When MoCrRh2 [I4/mmm] is calculated with DFT-r2SCAN, the reflectance (λ = 450 nm) is 67 %, the reflectance (λ = 550 nm) is 66 %, the reflectance (λ = 633 nm) is 62 % and the reflectance (λ = 650 nm) is 62 %.
We ran DFT-r2SCAN on Zr6TiIn5 [P2/m] and found that its formation energy is -0.36 eV atom⁻¹.
When Sr2CuWO6 [I4/mmm] is calculated with DFT-r2SCAN, the magnetic polarization J is 0.094 T.
We ran r2SCAN+rVV10 on Ba3As2P [P-62m] and found that its distance between nearest phosphorus atoms is 2.25 Å, its distance between nearest arsenic atoms is 2.53 Å, its dNN(Ba–P) is 3.25 Å and its dNN(Ba–As) is 3.29 Å.
When cobaltarthurite (CoFe2(AsO4)2(OH)2·4H2O) is calculated with r2SCAN+U, the formation energy is -1.33 eV atom⁻¹.
We ran DFT-r2SCAN on Ti3GaN [P4/mbm] and found that its magnetic polarization J is 0.066 T and its spin polarisation at the Fermi level is 9 %.
When InAlSb2 [I-42d] is calculated with r2SCAN+rVV10, the B/G is 1.91, the longitudinal sound velocity is 4.18 km s⁻¹, the speed of sound (transverse waves) is 2.32 km s⁻¹, the mean sound velocity vm is 2.58 km s⁻¹, the Debye temperature is 243 K and the minimum lattice thermal conductivity κ_min is 0.49 W/(m K).
We ran DFT-HSE06 on Na3Sr(BO3)2 [P-3m1] and found that its largest sphere-integrated O moment magnitude is 0.12 μB.
When K2NaH3 [P-3m1] is calculated with DFT-r2SCAN, the electron effective mass m* is 0.54 mₑ.
We ran DFT-r2SCAN on KRuRhAs2 [I-4m2] and found that its electronic density of states at the Fermi level N(EF) is 0.27 per eV per atom.
When Sr2RhO4 [I4/mmm] is calculated with DFT-HSE06, the calculated single-spin-channel band gap is 0.96 eV.
We ran r2SCAN+rVV10 on Fr3P [P6_3/mmc] and found that its Bader volume averaged over Fr sites is 47.1 Å3 and its Bader volume averaged over P sites is 50.6 Å3.
When Y2Au8Ga [Immm] is calculated with DFT-r2SCAN, the (ρλ)_max (worst transport axis) is 20.1 ×10⁻¹⁶ Ω m².
We ran DFT-r2SCAN on CaRh2P2 [P3221] and found that its hole effective mass mh* in the (001) plane is 1.5 mₑ and its effective mass of holes in the c direction is 0.66 mₑ.
We ran DFT-r2SCAN on Sr2Ag3Zn4Al [P-4m2] and found that its unscreened Drude plasma energy is 5.03 eV, its minimum unscreened ħω_p over polarizations is 4.02 eV, its first (lowest) plasmon energy is 10.07 eV, its plasmonic FOM (−Re ε/Im ε) at 633 nm is 1.2, its solar absorptivity of the opaque material is 25 % and its daylight transmittance of a 10 nm film is 34 %.
We ran r2SCAN+U on Ni4Mo4O17(O2) [P1] and found that its number of electrons in occupied 3d states per Ni atom is 8.1, its occupied Ni 3d band centre relative to the VBM is -2.70 eV, its number of electrons in occupied 4d states per Mo atom is 3.4, its occupied Mo 4d band centre relative to the VBM is -4.10 eV, its number of electrons in occupied 2p states per O atom is 4.7 and its occupied O 2p band centre relative to the VBM is -2.86 eV.